Simulation summary

According to PBEsol, sodium chloride (NaCl) has a compression modulus of 27 GPa. When it is measured, the bulk modulus is 24 GPa (rock salt).
According to PBEsol, antifluorite Li$_{2}$Se (space group Fm$\bar{3}$m, cubic) has a compression modulus of 35 GPa.